DFT results

We ran SevenNet-0 (machine-learned potential) on Ag4La3Pd4 (space group #71) (at the lattice parameters of La3Pd4Zn4) and found that its B0 is 112 GPa.
When NiAu4Cu3 (space group Pmmm) is calculated with EAM (force field) (remark: doubtful: it relaxed to a cell whose proportions differ from the given one's by over 8%), the lowest zone-centre optic mode frequency (negative when imaginary) is 65.78 cm^-1.
When NiRu2W3 (space group #123) is calculated with HSE03, the lowest zone-centre optic mode frequency (negative when imaginary) is 81.22 cm^-1.
We ran DFT (PBEsol) on Ni7Pd2 (space group #162) and found that its net magnetization is 0.57 Bohr magnetons per atom.
We ran DFT (PBEsol) on ordered AgCNTe0.75S0.25 (space group #6) ((001) biaxial strain, ε = +1.5%) and found that its length of lattice vector a is 7.534 Å, its b-axis lattice constant is 4.549 Å, its c-axis lattice parameter is 11.55 Å, its volumetric mass density is 3.991 g/cm3, its ⟨dNN⟩ is 1.613 Å and its shortest Ag–neighbor distance in the first coordination shell is 2.149 Å.
We ran vdW-DF on InGa4AlSb6 (space group Pmm2) (remark: doubtful: it includes the strain energy of another functional's geometry) and found that its formation enthalpy is -0.16 eV/atom.
When Ag5MgSr (space group #119) ((001) biaxial strain, ε = -0.5%) is calculated with r2SCAN meta-GGA, the strain along the (001) plane normal is 0.382 %.
When RuZrNbN2 (space group R3m) (-3% uniaxial strain along [0001], other dimensions held) is calculated with AM05, the density of states N(E) averaged over approximately EF ± 0.2 eV is 0.590 states/eV per atom.